{"formula": "monazite-type BiPO4", "sg": "P21/c, #14", "xc": "r2SCAN", "volumetric mass density [g/cm^3]": 6.80, "atomisation energy per atom [eV per atom]": 4.93, "observed": "BiPO4 (P21/m): density 6.323 g/cm³"}
{"formula": "Li2AuAl", "sg": "F-43m", "xc": "r2SCAN", "volumetric mass density [g/cm^3]": 6.73, "energy above the convex hull of competing phases [meV/atom]": -42, "atomisation energy per atom [eV per atom]": 3.07, "density of states at the Fermi level [per eV per atom]": 0.29}
{"formula": "ZrTiNb2", "sg": "F-43m, #216", "xc": "r2SCAN", "volumetric mass density [g/cm^3]": 7.05, "atomisation energy per atom [eV per atom]": 5.73, "density of states at the Fermi level [per eV per atom]": 1.254}
{"formula": "NaCu3S8", "sg": "R-3", "xc": "r2SCAN", "volumetric mass density [g/cm^3]": 3.75, "energy above the convex hull of competing phases [meV/atom]": 67, "atomisation energy per atom [eV per atom]": 3.29, "density of states at the Fermi level [per eV per atom]": 0.69}
{"formula": "dmitryivanovite (CaAl2O4)", "xc": "r2SCAN", "volumetric mass density [g/cm^3]": 3.00, "energy above the convex hull of competing phases [meV/atom]": 10, "atomisation energy per atom [eV per atom]": 6.26, "observed": "density 2.98 g/cm³"}
{"formula": "ZnIn2Se4", "sg": "Amm2, #38", "xc": "optB86b-vdW", "volumetric mass density [g/cm^3]": 5.30, "energy above the convex hull of competing phases [meV/atom]": 35, "observed": "ZnIn2Se4 (defect chalcopyrite, I-4): density 5.44 g/cm³"}
{"formula": "TlGeBr3", "sg": "R-3, #148", "xc": "PBE", "volumetric mass density [g/cm^3]": 4.21, "energy above the convex hull of competing phases [meV/atom]": -7, "atomisation energy per atom [eV per atom]": 2.69}
{"formula": "Zr2GeAsTe2", "sg": "P-4m2, #115", "xc": "r2SCAN+rVV10", "volumetric mass density [g/cm^3]": 6.84, "energy above the convex hull of competing phases [meV/atom]": 16, "atomisation energy per atom [eV per atom]": 4.99, "density of states at the Fermi level [per eV per atom]": 0.25}
{"formula": "tugarinovite (MoO2)", "xc": "PBEsol", "volumetric mass density [g/cm^3]": 6.53, "density of states at the Fermi level [per eV per atom]": 0.18, "observed": "density 6.5 g/cm³ (monoclinic (distorted rutile))"}
{"formula": "Cs2ZrF6", "sg": "P-3m1, #164", "xc": "r2SCAN+rVV10", "volumetric mass density [g/cm^3]": 4.60, "energy above the convex hull of competing phases [meV/atom]": -58, "atomisation energy per atom [eV per atom]": 5.17}
{"formula": "NiAs-type TiSb", "sg": "P63/mmc", "xc": "r2SCAN+rVV10", "volumetric mass density [g/cm^3]": 6.46, "energy above the convex hull of competing phases [meV/atom]": -35, "atomisation energy per atom [eV per atom]": 4.43, "density of states at the Fermi level [per eV per atom]": 0.83}
{"formula": "PaPtIn", "sg": "P-62m, #189", "xc": "r2SCAN", "volumetric mass density [g/cm^3]": 13.63, "atomisation energy per atom [eV per atom]": 5.62, "density of states at the Fermi level [per eV per atom]": 0.753}
{"formula": "TlZnCrO4(OH)", "sg": "Pnma", "xc": "r2SCAN+rVV10", "volumetric mass density [g/cm^3]": 5.99, "energy above the convex hull of competing phases [meV/atom]": -12, "atomisation energy per atom [eV per atom]": 4.29}
{"formula": "BaPd2Bi2", "sg": "P4/nmm", "xc": "PBEsol", "volumetric mass density [g/cm^3]": 9.94, "density of states at the Fermi level [per eV per atom]": 0.55}
{"formula": "LiMnB4", "sg": "Immm, #71", "xc": "r2SCAN", "volumetric mass density [g/cm^3]": 3.66, "atomisation energy per atom [eV per atom]": 5.13, "density of states at the Fermi level [per eV per atom]": 0.251}
{"formula": "Ca2H2Te3", "sg": "R-3m", "xc": "r2SCAN+rVV10", "volumetric mass density [g/cm^3]": 3.93, "energy above the convex hull of competing phases [meV/atom]": 171, "atomisation energy per atom [eV per atom]": 3.30}